DFT results

compound & space group & functional & remark & magnetic moment [Bohr magnetons per atom] \\
\hline
TbFe₆Al₆ & Immm, No. 71 & r2SCAN & 4f moments left out; the magnetic order is undecided & 0.9 \\
Pb3MoO6 & C2/c & r2SCAN+rVV10 & - & 0.0 \\